Calculated properties

WMoRuO9 in P4mm, biaxially strained by +1% in the (110) plane by PBEsol => volume 13.6 Å³ per atom
SnGeSi in P3m1, +1.2% uniaxial strain along [0001] by GFN1-xTB (tight binding) => volume 26.3 Å³ per atom
HfNb2CN2 in P3m1 by optB88-vdW => density of states within about 0.2 eV of the Fermi level 0.419 states/eV per atom
Au2CdInSn in P-6m2 by PBE+D3(BJ) => formation energy -0.16 eV per atom
V4GaTe8 in F-43m by SevenNet-0 (machine-learned potential) => formation energy -0.35 eV per atom
ordered Sn0.5Si0.5O2 in Cmmm, -3% biaxial (001) strain at constant perpendicular cell length by GW (G₀W₀@PBE) => computed band gap 5.14 eV
SnS2, atomically thin sheet by r2SCAN => ionization energy 7.12 eV
Ba2TiSnO6 in P4/mmm, +1.2% uniaxial strain along [001] by SevenNet-0 (machine-learned potential) => volume 14.0 Å³ per atom
LaIr3Si2 in P6/mmm, at 5 GPa by r2SCAN => change in volume -2.228 %
Mn3ZnC in Pm-3m, spins alternating (111) planes by PBEsol => computed band gap 0.00 eV
Hg2ZnS3 in I-4m2 by PBEsol => shear modulus (Hill average) 20.17 GPa, Young's modulus (Hill average) 54.87 GPa, elastic constant C11 97.21 GPa, elastic constant C12 38.97 GPa, elastic constant C13 58.32 GPa, elastic constant C33 83.70 GPa
InAl2B2N5 in R3m by r2SCAN => volume 9.6 Å³ per atom